{"formula": "perovskite EuMnO3", "xc": "optB86b-vdW", "ΔH_f [eV per atom]": -2.64}